DFT results

When tetragonal Al2BiP (space group I-42d) is calculated with hybrid DFT (HSE06), the computed band gap is 1.46 eV. We ran r2SCAN+rVV10 on Au<sub>3</sub>SbSe<sub>2</sub>S<sub>2</sub> (space group C2) and found that its density is 7.89 g/cm³, its energy above competing phases is 179 meV/atom and its cohesive energy is 3.17 eV/atom. When SnCdCu<sub>2</sub>Se<sub>3</sub>S (space group Cm) is calculated with hybrid DFT (HSE06), the computed least direct gap is 0.74 eV. When InRh<sub>5</sub>Mg<sub>4</sub> (space group R-3m) is calculated with DFT (r2SCAN), the density is 7.99 g/cm³, the energy above competing phases is 1 meV/atom, the cohesive energy is 4.16 eV/atom and the states at Fermi level is 0.43 per eV per atom. When RbLiS (space group P4/nmm) is calculated with r2SCAN+rVV10, the magnetic moment is 0.00 μB per atom. We ran DFT (r2SCAN) on the (100) surface of Y2GeO2 (space group I4/mmm) and found that its work function is 3.37 eV. We ran DFT (r2SCAN) on Mo<sub>4</sub>IrTi<sub>3</sub>Cu<sub>24</sub>Se<sub>32</sub> (space group Cm) and found that its bulk modulus is 37 GPa. When Sn<sub>3</sub>Ti<sub>2</sub>O<sub>10</sub> (space group Cmm2) is calculated with r2SCAN+rVV10, the computed band gap is 2.35 eV. When CuPbAgTe<sub>3</sub> (space group P2<sub>1</sub>/m) is calculated with r2SCAN+rVV10, the magnetic moment is 0.00 μB per atom. When Pb<sub>5</sub>Ni<sub>6</sub>Y<sub>3</sub> (space group Immm) is calculated with DFT (r2SCAN), the shear modulus is 41 GPa and the Young's modulus is 106 GPa. We ran r2SCAN+rVV10 on Cu<sub>4</sub>Bi<sub>5</sub>S<sub>10</sub> (space group C2/m) and found that its elongation of the equilibrium shape is 1.06, its flatness of the equilibrium shape is 1.23, its share of the equilibrium shape on its main form of face is 29 %, its mean surface energy of the equilibrium shape is 0.50 J/m², its formation energy of a 5 nm particle is -0.292 eV per atom and its sphericity of the equilibrium shape is 0.91. We ran r2SCAN+rVV10 on Cs2NiAs2 (space group Cmcm) and found that its magnetic moment is 0.00 μB per atom.